Simulation summary

Calculations on gaseous iPr-amd (name: the neutral radical of the N,N'-diisopropylacetamidinato ligand) with ωB97M-V//ωB97X-D3(BJ) yield a change in cation energy upon geometry optimization from the neutral structure (cation rearranges) of -3.26 eV and an anion energy change on optimisation from the neutral molecule's geometry of -0.13 eV. With HSE06, we obtain for a-InGaZnO (In:Ga:Zn = 2:1:2) with one O atom replaced by F (at an O site originally bonded to Ga at 1.90 Å, In at 2.04 Å, In at 2.11 Å, Fermi level at the conduction band minimum, against ½F2 and ½O2) (remark: a learned potential made the glass; not checked against measurements; one site in one model) an energy of formation for charge state +1 of -1.26 eV and an energy of formation for charge state -1 of 0.30 eV. Calculations on an adlayer of Cp on Al/Co-terminated CoAl(110) (1.6 nm² cell) with rev-vdW-DF2 yield an eΦ at an adsorbate coverage of 0.6 per nm² of 4.55 eV, an average net Bader charge on each adsorbate at 0.6 nm^-2 of -1.01 e, an eΦ at an adsorbate coverage of 1.3 per nm² of 4.23 eV, an average net Bader charge on each adsorbate at 1.3 nm^-2 of -1.05 e, an eΦ at an adsorbate coverage of 1.9 per nm² of 4.04 eV and an average net Bader charge on each adsorbate at 1.9 nm^-2 of -0.98 e. Calculations on a C atom (bonded to 3 H and C; 2.8 Å above the adsorbate-free surface's top heavy atom; one of 2 alike) of intact adsorbed tBuCOOH on bare TiN(100) (coverage 0.86 per nm²) with r2SCAN ΔSCF on r2SCAN+rVV10 geometries (remark: not checked against measurements; at best metastable, as a reacted form is lower; the hole is probably overscreened in this small cell) yield a core-level C 1s binding-energy shift (relative to C bonded to 3 H and C in gaseous tBuCOOH, after adding the adsorbate-free surface's work function) of -2.08 eV and a final-state (screening) part of the C 1s shift (relative to C bonded to 3 H and C in gaseous tBuCOOH, after adding the adsorbate-free surface's work function) of -1.98 eV.